Simulation summary

r²SCAN predicts that the He–vacancy complex in W in Im-3m, No. 229 (He next to 14 W) (remark: not checked against measurements) has an interstitial He–vacancy binding energy without zero-point correction (positive = attractive) of 4.82 eV and a ZPE-corrected binding energy of interstitial helium to the vacancy (positive for attraction) of 4.82 eV.

r²SCAN+rVV10 on rescaled r²SCAN geometries gives He bound to the Si vacancy in NiSi in Pnma, No. 62 (He next to 6 Ni and 4 Si) (remark: not checked against measurements) an interstitial He–vacancy binding energy without zero-point correction (positive = attractive) of 2.52 eV and a He–vacancy binding energy (relative to interstitial He, positive for attraction, with r2SCAN ZPE correction) of 2.58 eV.

r²SCAN+rVV10 on rescaled r²SCAN geometries gives He trapped at a vacancy of Ta in TaN in P-6m2 (He next to 6 N and 8 Ta) (remark: not checked against measurements) an interstitial He–vacancy binding energy without zero-point correction (positive = attractive) of 4.12 eV and a He–vacancy binding energy (relative to interstitial He, positive for attraction, with r2SCAN ZPE correction) of 4.19 eV.

r²SCAN+rVV10 on rescaled r²SCAN geometries predicts that He bound to the Al vacancy in RuAl in Pm-3m, No. 221 (He next to 7 Al and 7 Ru, one Ru atom moved from its own site to a site of Al) (remark: not checked against measurements; the lone vacancy reconstructs, with one Ru atom moved from its own site to a site of Al) has an interstitial He–vacancy binding energy without zero-point correction (positive = attractive) of 3.03 eV and a He–vacancy binding energy (relative to interstitial He, positive for attraction, with r2SCAN ZPE correction) of 3.05 eV.

RPBE on rescaled r²SCAN geometries gives He trapped at a vacancy of Si in TiSi2 in Fddd (He next to 1 Ti) (remark: not checked against measurements) an interstitial He–vacancy binding energy without zero-point correction (positive = attractive) of 2.59 eV and a He–vacancy binding energy (relative to interstitial He, positive for attraction, with r2SCAN ZPE correction) of 2.61 eV.